Zn<sub>2</sub>Pt<sub>2</sub>Rh<sub>2</sub>VNb in C222, no. 21 by SevenNet-0 (machine-learned potential) => K<sub>0</sub> 182 GPa
K<sub>2</sub>I<sub>3</sub>Cl in P-1, no. 2 by DFT (r2SCAN) => K<sub>0</sub> 9 GPa
ZnAu<sub>2</sub>Ni in Pmmm, no. 47 by DFT-PBEsol => K<sub>0</sub> 170 GPa
Au<sub>2</sub>Hf<sub>3</sub> in I4/mmm, no. 139 by hybrid DFT (HSE06) => K<sub>0</sub> 132 GPa
ScSeCl in Pmmn, no. 59 by rVV10 => K<sub>0</sub> 32 GPa
IrLaCa in P3m1, no. 156 by PET-MAD-S 1.6 (machine-learned potential) => K<sub>0</sub> 26 GPa
Hf4C2AsSe in P-6m2 by DFT-PBEsol => K<sub>0</sub> 178 GPa
Mo<sub>2</sub>CrK<sub>3</sub>O<sub>6</sub> in C2/m, no. 12 by PET-OMat-S (machine-learned potential) (remark: not the ground state; doubtful: it relaxed to a cell whose proportions differ from the given one's by over 8%) => K<sub>0</sub> 96 GPa
Y3AlAs4 in R3m by SevenNet-0 (machine-learned potential) => K<sub>0</sub> 52 GPa
PdNi<sub>5</sub>Ti<sub>2</sub> in C222, no. 21 by PET-OMat-S (machine-learned potential) => K<sub>0</sub> 190 GPa
TaIr7 in Fm-3m by DFT-PBEsol => K<sub>0</sub> 368 GPa
KFr<sub>2</sub>AsH<sub>2</sub>F<sub>4</sub> in I4/mmm, no. 139 by DFT-PBEsol => K<sub>0</sub> 29 GPa
CuNiTe in F-43m, no. 216 by PET-OMat-S (machine-learned potential) => K<sub>0</sub> 103 GPa
TiZnY<sub>2</sub>O<sub>6</sub> in R-3, no. 148 by SevenNet-0 (machine-learned potential) => K<sub>0</sub> 118 GPa
barium sulfate (BaSO<sub>4</sub>) in Cmcm, no. 63 by DFT-PBEsol => K<sub>0</sub> 48 GPa [experiment: BaSO4 (Pnma): bulk modulus 58 GPa]
Ga<sub>2</sub>Co<sub>3</sub>V in P4/mmm, no. 123 by HSEsol => K<sub>0</sub> 240 GPa